Calculated properties

Calculations on EtOH adsorbed on Si(110), with one H on each top Si atom (molecular adsorption, coverage 0.80 nm⁻²) with ωB97M-V//r2SCAN+rVV10 (remark: not checked against measurements) yield a binding energy to the surface (negative if bound) of -0.29 eV.
With RPBE//rev-vdW-DF2, we obtain for Al(CH3)BrCl on the mixed aluminum/scandium-terminated Al3Sc (111) surface (remark: the same calculation in rev-vdW-DF2 missed its lab check; some starts fell apart, so it may be short-lived) a ΔE_ads (negative for stable adsorption) of -0.91 eV and a ΔE_form, energy zero set by solid Al and HBr, CH4, HCl and H2 gases of -2.33 eV.
Calculations on HNEt2 adsorbed on α-cristobalite SiO2(101) with 2.4 OSiMe3 and 2.4 OH per nm² (molecular adsorption, coverage 0.61 nm⁻²) with RPBE-D3//r2SCAN+rVV10 (remark: not checked against measurements; distant slab atoms move, so it may depend on the cell's size; one of several forms of this termination) yield a binding energy to the surface (negative if bound) of -0.75 eV.
Calculations on HCN on Si-terminated hexagonal MoSi2(10-11) with RPBE//rev-vdW-DF2 (remark: the same calculation in rev-vdW-DF2 missed its lab check) yield a ΔE_ads (negative for stable adsorption) of -1.16 eV and an energy of formation from CH4(g), NH3(g) and H2(g) of 2.04 eV.
Calculations on NH3 at the OH-terminated 4H-SiC(0001) surface, one OH per topmost Si (molecular adsorption, coverage 1.02 nm⁻²) with r2SCAN+rVV10 (remark: not checked against measurements; an idealized termination) yield a binding energy to the surface (negative if bound) of -0.46 eV.
Calculations on SiH3(NiPr2) on clean CoSi2(111) with a Si-Co-Si trilayer termination (molecular adsorption, coverage 0.91 nm⁻²) with vdW-DF2 (remark: not checked against measurements; at best metastable, as a reacted form is lower in r2SCAN+rVV10) yield a binding energy to the surface (negative if bound) of -0.49 eV.
Calculations on SiH2Br2/C54-TiSi2(111) (Si-terminated) with RPBE//rev-vdW-DF2 (remark: the same calculation in rev-vdW-DF2 missed its lab check; some starts fell apart, so it may be short-lived) yield a ΔE_ads (negative for stable adsorption) of 0.31 eV and an energy of formation from HBr(g), SiH4(g) and H2(g) of -1.07 eV.
With ωB97M-V//r2SCAN+rVV10, we obtain for AsH3 adsorbed on Si0.5Ge0.5(100), with OH on each dimer's Si and H on its Ge, on alternate sides of the row (coverage 0.82 per nm², intact) (remark: not checked against measurements; one random arrangement of the alloy) a binding energy to the surface (negative if bound) of -0.30 eV.